## tetragonal KCd2AlS4 (I-42m)
DFT (PBEsol) results
calculated direct band gap: 1.386 eV

## B4CO4 (I-4), at 2.5 GPa
DFT (PBEsol) results
calculated direct band gap: 5.574 eV